DFT results

r2SCAN gives In incorporated on the Zn sublattice (next to 5 Ir, 1 Sr and 4 Zn) in SrIr₅Zn₇ intermetallic (C2) (1 of 14 replaced) a lattice constant a of 10.44 Å, a lattice constant b of 8.601 Å, a lattice constant c of 5.512 Å, a mean distance from the doped site to its 10 nearest neighbours of 2.839 Å and a change in volume per atom of 1.508 %.
r2SCAN+D4 gives the (10-10) surface of MgZn2F6 (P-31m) (8.8 Å film) a surface energy of 0.9 J/m².
r2SCAN+D4 predicts that a neutral vacant As site in ordered BaAgAs₀.₅Sb₀.₅ (P6̄m2) (24 atoms per supercell, pure elements as reference) has a formation energy of 3.4 eV.
r2SCAN gives Ta₃Mo₃C₄ (tantalum molybdenum carbide) (P4mm) a density of states within about 0.4 eV of the Fermi level of 0.499 states/eV per atom.